DFT results

With r2SCAN+rVV10, we obtain for the band of the C-C stretch of CH3 bonded to C (mixed with the N-C stretch of CH2 bonded to C and N; 3 modes per cell) at the reacting site after the step Hf(NEtMe)4 → Hf(NEtMe)3* + NEtMe* on bare α-quartz SiO2(0001), closed by siloxane bridges (1.4 nm² cell) (remark: such values missed their lab check in r2SCAN+rVV10; the product may have lower forms) a harmonic wavenumber (intensity-weighted mean) of 885 cm-1 and a harmonic wavenumber with D in place of H of 737 cm-1.